DFT (PBE) predicts that $\mathrm{Ga_{Si}}$ in wurtzite-derived ZnSiN$_{2}$ (25% Ga) (remark: doubtful: the moment doesn't fit the electron count, so bands are partly filled on this k-mesh) has a net spin magnetic moment per cell of 0.832 Bohr magnetons and a largest atomic spin magnetic moment of 0.117 Bohr magnetons.

DFT (PBEsol) gives Ga$_{3}$Al$_{9}$O$_{16}$N$_{2}$ in P1, No. 1 (close pair) a net spin magnetic moment per cell of 2 Bohr magnetons, a largest atomic spin magnetic moment of 0.634 Bohr magnetons and a pair interaction energy (negative = attractive) of 0.345 eV.